According to DFT (PBEsol), MnPb4 in Fmmm (-1% biaxial strain in the (001) plane) (remark: not the ground state) has a volume of 27.5 Å³/atom.

At the PET-OMAD-S (machine-learned potential) level, AuAgC4N4 in P2/c (remark: doubtful: it relaxed to a cell whose proportions differ from the given one's by over 8%) shows a lowest optical phonon at the zone centre (negative if imaginary) of 35.76 cm⁻¹.

According to SevenNet-0+D3(BJ) (machine-learned potential), dimorphite (As$_4$S$_3$) in Pnma (under biaxial strain of +1% in the (001) plane, other dimensions fixed) (remark: doubtful: it relaxed to a cell whose proportions differ from the given one's by over 8%) has an energy relative to the unstrained cell of 0.456 meV/atom and a mean in-plane stress, positive in tension of 0.280 GPa.

At the optB88-vdW level, Ca2GaTe4 in P21/m shows a theoretical band gap of 0.00 eV.

At the SevenNet-l3i5+D3(BJ) (machine-learned potential) level, Ca6SO2F6 in P-31m shows a lowest optical phonon at the zone centre (negative if imaginary) of 98.82 cm⁻¹.

At the rVV10 level, triclinic C$_{17}$Fe$_5$PtO$_{16}$ in P$\bar{1}$ (remark: without LO-TO splitting) shows a highest zone-center phonon frequency of 2052 cm-1.

At the TM level, tetragonal Pb$_5$Ge$_3$O$_8$ in I4mm shows an onset of strong absorption (10 per μm) of 2.523 eV, a reflectance at 589 nm of 26.94 %, a refractive index at 589 nm of 3.116, an extinction coefficient at 589 nm of 0.343, a refractive index at 193 nm of 1.793 and an extinction coefficient at 193 nm of 1.520.

According to DFT (PBEsol), Y3Rh2PdIn3 in P-62m has a theoretical band gap of 0.00 eV.